* CuGaSi2O6 in R3, No. 146, (0001) biaxial strain, ε_∥ = +2%, ε_⊥ = 0: DFT-LDA electron effective mass 0.36 mₑ
* Pt3SSe2Te3 in P3m1, No. 156: BEEF-vdW atomic volume 24.5 A^3/atom
* Mg2GeSiO6 in Cc, No. 9, uniaxial [001] strain of +2.4%: MACE-MPA-0 (machine-learned potential) atomic volume 11.2 A^3/atom
* Ba2MnTaO6 in I4/mmm, No. 139: r²SCAN magnetic moment 0.00 μ_B/atom
* WInO4 in P-3m1, No. 164, (10-10) in-plane biaxial strain of -2%: r²SCANh calculated bandgap energy 4.79 eV
* Zr2Si in I4/mcm, No. 140, +2.4% strain along [110], no Poisson relaxation: r²SCAN mean nearest-neighbour (NN) spacing 2.785 angstrom, min. Zr–1NN distance 2.838 angstrom, maximum first-shell Zr–neighbour separation r_max 3.618 angstrom
* WHfS2Se2 in P3m1, No. 156: rev-vdW-DF2 atomic volume 21.3 A^3/atom
* SmCoGe in P4/nmm: GGA-PBEsol density ρ 8.449 g/cc, mean nearest-neighbour (NN) spacing 2.573 angstrom, lattice parameter a 3.974 angstrom, lattice parameter c 7.018 angstrom, ⟨d⟩ from the Co site to its 4 NNs 2.358 angstrom